Simulation summary

## ZnHg2Te3 (I2_12_12_1, orthorhombic)
rVV10 results
remark: doubtful: it includes the strain energy of another functional's geometry
mixing enthalpy with respect to P6422 ZnTe and P6422 HgTe: 8.564 meV/atom